First-principles data

compound & space group & theory & heat of formation [eV atom⁻¹] \\
\hline
CHf2N2Zr & Immm & PBEsol & -1.64 \\